Calculated properties

HSE06@PBE run on ZrGe3Si2N8 (C2, #5) finished: calculated lowest direct band-gap energy E_dir = 3.121 eV
HSE run on Ca2Mg4AsBi3 (P3m1, #156) finished: calculated lowest direct band-gap energy E_dir = 1.040 eV